Computed values

Compound, Symmetry, System, Functional, Remark, Result
Ga3SiCP3, "Pm, no. 6", -, r²SCAN, -, E_form -0.2 eV atom⁻¹
La2Pt3HfGe4, "P-4m2, no. 115", -, PBEsol, -, "near-Fermi-level density of states (DOS, window half-width ≈ 0.4 eV) 0.386 states/eV per atom"
La8As3PS4, "R-3m, no. 166", "point defect Te_S (site 2 of 2), 1 in 8", r²SCAN, -, "near-Fermi-level density of states (DOS, window half-width ≈ 0.4 eV) 0.390 states/eV per atom"
MgHfPt2Sb2, "Fdd2, no. 43", "neutral point defect Hf_Pt, 24-atom cell, from the pure elements", PBEsol, -, energy of formation 4.4 eV
Sc2InAl2N5, Imm2, "(010) surface, 6.6 Å film", HSE06, -, ionization potential (IP) 4.6 eV
Pt3Al, I4/mcm, "W substituting for Pt (site 1 of 2), 1 in 24", rev-vdW-DF2, doubtful: it includes the strain energy of another functional's geometry, substitution energy 1.2 eV
LaPt2Ga (11-20) surface, "P63/mmc, no. 194", 10.9 Å film, PBEsol, -, specific surface energy 1.3 J/m^2
Hf6MnVN2, "Amm2, no. 38", -, r2SCAN+rVV10, -, mean atomic volume 16 Å³/atom
V2WSi6, "C222, no. 21", -, r²SCAN, -, E_form -0.4 eV atom⁻¹
YZn3 (001) surface, "Pnma, no. 62", 9.9 Å film, BEEF-vdW, -, vacuum work function 3.5 eV
RbLiCl2, Cmcm, -, HSEsol, -, calculated energy gap 6.4 eV
Al24GeP15As4Sb4, Cm, -, HSE06, -, calculated maximum bandgap in the neighbourhood of the Fermi energy 1.095 eV; calculated occupied-unoccupied gap 0.000 eV
PtAu8Ag6, R-3, -, PBEsol, -, lowest q = 0 optical phonon frequency ν_opt (minus sign if imaginary) 18.52 1/cm
Li2MgSi, "F-43m, no. 216", "neutral point defect Mg_Li (next to 4 Li and 4 Si), 64-atom cell", r²SCAN, -, average outward breathing displacement of the defect's nearest neighbours 0.052 Å; maximum change in position of a host atom 0.119 Å
half-Heusler ThRhSb (110) surface, -, 9.4 Å film, HSE06, -, ionization potential (IP) 3.8 eV
CuBiSF2, Cmcm, "(100) surface, 3.8 Å film", PBEsol, -, electron affinity (EA) 3.5 eV
YbZnPb, -, "slab model of the (10-10) surface, about 8 Å thick, with Cd for the outermost Zn", r²SCAN, -, vacuum work function 4.2 eV
MgZn5STe4Se, Pm, -, SevenNet-l3i5+D3(BJ) (machine-learned potential), -, mean atomic volume 26 Å³/atom
K2NaRhF6 (110) surface, "Fm-3m, no. 225", 8.9 Å film, HSE06, -, avg. NN distance rNN 2.143 Å; height difference between the highest and lowest nuclei in the film 8.486 Å; separation of the closest pair of atoms 1.937 Å
CdZnS2, Pm, "P substituting for S (site 4 of 8), 1 in 16", TPSSh, -, calculated maximum bandgap in the neighbourhood of the Fermi energy 1.191 eV; calculated occupied-unoccupied gap 0.000 eV; total spin magnetic moment of the cell 1 μ_B; highest spin magnetic moment among all atomic sites 0.274 μ_B
hexagonal digallium trisulfide, -, "point defect Co_Ga (site 1 of 2), 1 in 12", r2SCAN+rVV10, -, substitution energy 1.8 eV
Ga7P6As, "R3m, no. 160", "neutral point defect P_Ga (site 2 of 7), 42-atom cell, from the pure elements", BEEF-vdW, doubtful: it includes the strain energy of another functional's geometry, energy of formation 2.9 eV
NaBa3RuO6, "R-3c, no. 167", "point defect Y_Ba, 1 in 12", MACE-MPA-0 (machine-learned potential), not the ground state, substitution energy -1.7 eV
Ta3In, "Pm-3n, no. 223", "neutral point defect Ta_In, 32-atom cell, Ta-rich", SOGGA11, doubtful: it includes the strain energy of another functional's geometry, energy of formation -0.9 eV